Calculated properties

| Crystal | Space group | Theory | net magnetic moment μ [μB/atom] |
|---|---|---|---|
| iron vanadium oxide FeV₂O₆ | P1̄, No. 2 | r²SCAN+U | 0.00 |